Calculated properties

Q: What does RPBE give for MeOH adsorbed on W(110), with half a layer of O in threefold hollows (2×1) (coverage 0.88 per nm², intact)?
A: The shortest bond length between an O atom of the adsorbate and an W atom of the surface is 2.44 Å.

Task: estimate the rev-vdW-DF2 result for the reaction Ti(C2H4)I3* → TiI3* + C2H4* on Al-terminated γ-TiAl(110).
Answer: transition-state Ti–C bond length for the bond being broken 3.88 Å, magnitude of the imaginary vibrational wavenumber at the saddle point, slab kept rigid 39 cm^-1, net adsorbate charge at the transition state from Bader analysis -2.06 e and zero-point energy contribution to the forward activation barrier -0.02 eV